[rev-vdW-DF2] Ni11Ge2Se4 (P4mm, #99), biaxially strained by -1.2% in the (001) plane: lattice parameter a = 3.559 angstrom, length of lattice vector c = 18.36 angstrom, theoretical density = 7.903 g cm⁻³, mean nearest-neighbour distance = 2.386 angstrom, shortest bond length from Ni to its first coordination sphere = 2.290 angstrom, largest Ni–ligand distance in the first coordination shell = 2.651 angstrom
[DFT (PBEsol)] TaP (I41md): lattice parameter a = 3.313 angstrom, length of lattice vector c = 11.30 angstrom, theoretical density = 11.35 g cm⁻³, mean nearest-neighbour distance = 2.512 angstrom, shortest bond length from Ta to its first coordination sphere = 2.512 angstrom, largest Ta–ligand distance in the first coordination shell = 2.523 angstrom; vs experimental value: a = 3.319, c = 11.341 Å (NbAs type), density = 11.143 g/cm³ (X-ray)